compound	case	method	remark	result
amorphous SiO₂ surface with an OH density of 4.1 nm⁻²	reaction [C8H18O3P]* + Mo(CO)6 → [C8H18O3P]Mo(CO)5* + CO at a full inhibitor layer of octylphosphonic acid (bound by OctPO3H2 + OH* → PC8H18O3* + H2O; 4.1 per nm²), A = 1.45 nm², P = 10 Pa	transition-state theory on ωB97M-V//r2SCAN+rVV10	not checked against measurements; a higher saddle may lie on the way; one patch of a glass that a learned potential made; the slab has a lower form; with estimated vibrations	Arrhenius activation energy of the reaction from the adsorbed state (250 °C) 3.03 eV; log10 of the rate constant of the reaction from the adsorbed state in s⁻¹ (250 °C) -17.1; log10 of the reverse rate constant in s⁻¹ (250 °C) 11.9; log10 of the reaction probability per collision (250 °C) -29.2
amorphous HfO₂ slab terminated by 6.7 F per nm²	reaction Mo(CO)6 → Mo(CO)5* + CO, A = 1.19 nm², P = 10 Pa	transition-state theory on optB88-vdW//r2SCAN+rVV10	r2SCAN+rVV10 missed its lab check on sticking probabilities; includes a rearrangement of the surface; one patch of a glass that a learned potential made; the slab has a lower form	Arrhenius activation energy of the reaction from the adsorbed state (250 °C) 1.32 eV; log10 of the rate constant of the reaction from the adsorbed state in s⁻¹ (250 °C) 0.2
pristine W(110)	reaction MoO2(acac)2 → C10H13MoO6* + H* (by C-H scission; MoO2(acac)2 = bis(acetylacetonato)dioxomolybdenum) at a full inhibitor layer of (dimethylamino)trimethylsilane (bound by SiMe3(NMe2) → SiC5H14N* + ½ H2; 2.0 per nm²), less one molecule per cell,, A = 1.48 nm², P = 10 Pa	transition-state theory on rev-vdW-DF2//r2SCAN+rVV10	not checked against measurements; with estimated vibrations	Arrhenius activation energy of the reaction from the adsorbed state (250 °C) 0.24 eV; log10 of the rate constant of the reaction from the adsorbed state in s⁻¹ (250 °C) 10.8; log10 of the reverse rate constant in s⁻¹ (250 °C) 5.8; log10 of the reaction probability per collision (250 °C) 0.0
clean TiN (100) facet	reaction RuCpEt(CO)2 → Ru(C5H5)Et(CO)* + CO* (RuCpEt(CO)2 = dicarbonyl(cyclopentadienyl)(ethyl)ruthenium) at a full inhibitor layer of acetylacetone (enol) (bound by Hacac → C5H7O2* + ½ H2; 3.4 per nm²), A = 1.78 nm², P = 10 Pa	transition-state theory on r2SCAN+rVV10	not checked against measurements; from a constrained structure, not a true saddle; its electronic state is in doubt; with estimated vibrations	Arrhenius activation energy of the reaction from the adsorbed state (250 °C) 3.94 eV; log10 of the prefactor of the reaction from the adsorbed state in s⁻¹ (250 °C) 12.0; log10 of the rate constant of the reaction from the adsorbed state in s⁻¹ (250 °C) -26.0
pristine Ru(0001)	reaction Ru(acac)2(CO)2 → Ru(acac)2(CO)* + CO* (Ru(acac)2(CO)2 = bis(acetylacetonato)dicarbonylruthenium) at a full inhibitor layer of bis(dimethylamino)dimethylsilane (bound by SiMe2(NMe2)2 → SiC6H17N2* + ½ H2; 1.9 per nm²), less one molecule per cell,, A = 1.57 nm², P = 10 Pa	transition-state theory on optB88-vdW//r2SCAN+rVV10	not checked against measurements; with estimated vibrations	Arrhenius activation energy of the reaction from the adsorbed state (250 °C) 0.15 eV; log10 of the rate constant of the reaction from the adsorbed state in s⁻¹ (250 °C) 11.7; log10 of the reverse rate constant in s⁻¹ (250 °C) 7.5; log10 of the forward rate per site in s⁻¹, ignoring the reverse reaction (250 °C) 4.1
pristine Cu(111)	reaction [C2H3O2]* + Ru(chd)(CO)3 → [C2H3O2]Ru(chd)(CO)2* + CO (Ru(chd)(CO)3 = tricarbonyl(1,3-cyclohexadiene)ruthenium) at a full inhibitor layer of acetic acid (bound by AcOH → C2H3O2* + ½ H2; 6.7 per nm²), less one molecule per cell,, A = 1.48 nm², P = 10 Pa	transition-state theory on r2SCAN+rVV10	not checked against measurements; an unconfirmed saddle; with estimated vibrations	Arrhenius activation energy of the reaction from the adsorbed state (250 °C) 2.03 eV; log10 of the prefactor of the reaction from the adsorbed state in s⁻¹ (250 °C) 12.5; log10 of the rate constant of the reaction from the adsorbed state in s⁻¹ (250 °C) -7.1; log10 of the reverse rate constant in s⁻¹ (250 °C) 9.4; log10 of the reaction probability per collision (250 °C) -19.7